Calculated properties

Q: What does DFT-r2SCAN give for In incorporated on the Ge sublattice (InGe) (site 1 of 3) in Ca2Ir3NiGe4 (space group No. 21) (1 in 12)?
A: The density of states within about 0.4 eV of the Fermi level is 0.524 states/eV per atom.

Task: estimate the DFT-r2SCAN result for Mn2FeRuNi2Ga2 (space group P-4m2).
Answer: volume 12 Å³ per atom

Task: estimate the DFT-PBEsol result for the (010) surface of V3W3Mo2 (space group Immm) (4.4 Å film).
Answer: work function 4.7 eV

Q: What does r²SCAN+D3(BJ)-ATM give for neutral Y on the Nb site (YNb) in Y2Nb2C3 (space group No. 2) (35-atom cell)?
A: The density of states within about 0.4 eV of the Fermi level is 0.410 states/eV per atom.

Task: estimate the SevenNet-0 (machine-learned potential) result for BaInAs (space group Pnma).
Answer: elastic Debye temperature 147.4 K

Q: What does optB88-vdW give for a neutral Ir-site vacancy (VIr) in IrB3 (space group No. 194) (32-atom cell, Ir-rich) (remark: doubtful: it includes the strain energy of another functional's geometry)?
A: The formation energy is 0.0 eV.

Task: estimate the DFT-r2SCAN result for Si substituting for Mg in Mg2VO4 (space group Fd-3m) (1 in 8).
Answer: density of states within about 0.4 eV of the Fermi level 0.221 states/eV per atom, spin polarisation near the Fermi level 99.99 %, net spin moment of the cell 6 μB and largest spin moment on one atom 1.527 μB

Task: estimate the MS0 result for RuPdZnGa (110) (space group No. 216) (8.5 Å film).
Answer: work function 4.7 eV

Q: What does DFT-HSE06 give for a neutral La vacancy (site 2 of 5) in La12AgAl3 (space group P4/mmm) (32-atom cell)?
A: The density of states within about 0.4 eV of the Fermi level is 1.042 states/eV per atom.

Task: estimate the r²SCAN+rVV10 result for a neutral Cs interstitial in Cs2SeS2 (space group Cmc21) (40-atom cell).
Answer: computed widest gap near the Fermi level 1.320 eV and computed gap between filled and empty levels 0.000 eV

Q: What does PET-OMat-S (machine-learned potential) give for Ti2RuCoSi2 (100) (space group No. 31) (7.6 Å film)?
A: The surface energy is 2.4 J/m².

Q: What does DFT-HSE06 give for stannic sulfide (space group No. 166)?
A: The computed widest gap near the Fermi level is 2.258 eV and the computed gap between filled and empty levels is 2.258 eV.
Measurements on SnS2 (P-3m1) find a band gap of 2.1 eV (n-type).

Q: What does DFT-r2SCAN give for a neutral S-site vacancy (VS) (next to 4 Cd) in MgCd2S3 (space group No. 156) (24-atom cell)?
A: The computed widest gap near the Fermi level is 1.626 eV and the computed gap between filled and empty levels is 1.626 eV.

Task: estimate the DFT-r2SCAN result for Ca4Mg (space group I4/m).
Answer: density of states within about 0.2 eV of the Fermi level 1.078 states/eV per atom

Task: estimate the PBEsol+SOC result for Mg3VRh4 (110) (space group No. 123) (4.3 Å film) (remark: doubtful: it includes the strain energy of another functional's geometry).
Answer: surface energy 1.7 J/m²

Task: estimate the DFT-PBEsol result for ordered Sr1.5Ca0.5Zn (110) (space group No. 123) (10.9 Å film).
Answer: work function 2.8 eV